First-principles data

Ga3SiCN3 [Pm] by r2SCAN meta-GGA → formation energy -0.63 eV per atom